DFT results

At the PBEsol level, TcCuF6 [R-3] (biaxially strained by +0.75% in the (0001) plane) (remark: doubtful: the average over energy may be far from the value at the Fermi level itself, and can even change the other way) shows a density of states within about 0.2 eV of the Fermi energy of 1.533 states/eV per atom.
At the PBEsol level, Ti4AgAl5 [P4/mmm] (uniaxial [001] strain of +1.6%) shows a density of states within about 0.2 eV of the Fermi energy of 0.745 states/eV per atom, a strain energy E_s of 1.096 meV atom⁻¹ and a longitudinal stress in uniaxial tension (+) or compression (−) of 1.320 GPa.
According to LDA, Ru3Ni2Cu [P4mm] ((001) plane strained biaxially by -2.25%, remaining dimensions unchanged) has a density of states within about 0.2 eV of the Fermi energy of 1.192 states/eV per atom.
At the r2SCAN level, L12 TiPd3 (uniaxial [111] strain of -2.4%) shows a density of states within about 0.2 eV of the Fermi energy of 0.491 states/eV per atom, a mean Fermi velocity ⟨v_F⟩ of 2.320 10⁵ m/s, a strain energy E_s of 8.438 meV atom⁻¹ and a longitudinal stress in uniaxial tension (+) or compression (−) of -7.597 GPa.
According to HSEsol, NiAl2Cu3 [Pmmm] has a density of states within about 0.2 eV of the Fermi energy of 0.224 states/eV per atom.
According to TPSS, 6R-TaSe2 [R3m] (uniaxial [11-20] strain of +1%) has a density of states within about 0.2 eV of the Fermi energy of 0.623 states/eV per atom.
At the LDA (VWN) level, NiW [Pm-3m] shows a density of states within about 0.2 eV of the Fermi energy of 1.392 states/eV per atom and a mean Fermi velocity ⟨v_F⟩ of 3.351 10⁵ m/s.
According to r2SCAN+SOC, TaCu [Pm-3m] has a density of states within about 0.2 eV of the Fermi energy of 0.349 states/eV per atom.
According to AM05, Ti2MnRh2AuGa2 [P-4m2] (lattice fixed to that of Ti2MnRh2CuGa2) has a density of states within about 0.2 eV of the Fermi energy of 0.378 states/eV per atom.
According to vdW-DF-cx, SrRhIrGe2 [I-4m2] (biaxially strained by +1% in the (110) plane) has a density of states within about 0.2 eV of the Fermi energy of 0.282 states/eV per atom, a strain energy E_s of 2.594 meV atom⁻¹ and a half-trace of the in-plane stress tensor (compression negative) of 2.082 GPa.
According to vdW-DF-cx, Zr3Se [Cmcm] has a density of states within about 0.2 eV of the Fermi energy of 0.638 states/eV per atom.
According to HSE06, TaRh2Al [P4/mmm] (uniaxial [110] strain of -1%) has a density of states within about 0.2 eV of the Fermi energy of 0.366 states/eV per atom, a mean Fermi velocity ⟨v_F⟩ of 7.963 10⁵ m/s, a strain energy E_s of 1.240 meV atom⁻¹ and a longitudinal stress in uniaxial tension (+) or compression (−) of -2.773 GPa.